Simulation summary

Formula, Space group, expt., Theory, Remark, Result
Fm-3m SrSe(100) on Fm-3m LaP(100), -, -, r2SCAN+rVV10, -, work of separation 1.22 J/m²; shortest distance across 3.10 Å; interface dipole -0.457 eV
"TaSb2(001) (C2/m) on Zn2SnO4(100) (Imma) [spinel (110)], fit 2", -, -, r2SCAN+rVV10, this method failed a lab check: work of separation, work of separation 2.66 J/m²
Li2Te(111) (Fm-3m)/ZnSe(110) (F-43m) stack, -, -, r2SCAN+rVV10 with HSE06 band edges, -, valence offset (film less substrate) 0.264 eV; conduction offset (film less substrate) 0.842 eV
Pnma LaGaO3(001) on Pm-3m LaAlO3(110), -, -, r2SCAN+rVV10 with HSE06 band edges, -, valence offset (film less substrate) -0.199 eV; conduction offset (film less substrate) 0.437 eV
vanadium tungsten boride (VW4B3), P4/mbm, -, r2SCAN, -, bulk modulus 340 GPa
SrTe(100) (Fm-3m)/GeAsSe(001) (Pnna) stack, -, -, r2SCAN+rVV10 with HSE06 band edges, -, valence offset (film less substrate) 1.34 eV; conduction offset (film less substrate) 1.26 eV
alpha-Al2O3, -, "band gap = 8.8 eV (α, direct)", GW (G0W0@r2SCAN), -, theoretical band gap 9.64 eV
W(110) on CaWO4(001) (scheelite structure), -, -, r2SCAN+rVV10, -, spacing 1.68 Å